{"compound": "Ga2Cu", "space_group": "Fm-3m", "system": "(110) surface, 4.1 Å film", "method": "DFT (PBEsol)", "E_surf [J/m^2]": 1.03}
{"compound": "MgAl4", "space_group": "C2/m", "system": "(001) surface, 12.5 Å film", "method": "DFT (PBEsol)", "E_surf [J/m^2]": 1.17}
{"compound": "monoclinic WGeSn(100)", "space_group": "C2/m", "system": "d_slab = 13.0 Å", "method": "DFT (PBEsol)", "E_surf [J/m^2]": 1.29}
{"compound": "marcasite LiO2", "space_group": "Pnnm", "system": "(001) surface, 5.3 Å film", "method": "PET-OMat-S (machine-learned potential)", "E_surf [J/m^2]": 0.27}